Task: estimate the r2SCAN+rVV10 result for the reaction Ga-O + NH3 → Ga-NH2 + H-O of one molecule with one Ga-O bond in vitreous InGaZnO4 (at one 2 Å bond picked for a low transition state, with the attacked Ga bonded to 5 O, and the leaving O to 2 Ga and 2 In at angles of 93°, 100° and 121° to the bond, with the molecule beside it, before it reacts) (remark: a learned potential made the glass; other bonds change too).
Answer: distance from the attacked Ga to the leaving O 2.06 Å, distance from the attacked Ga to the molecule's N 3.01 Å, distance from the molecule's N to the transferred H 1.03 Å and distance from the leaving O to the transferred H 2.45 Å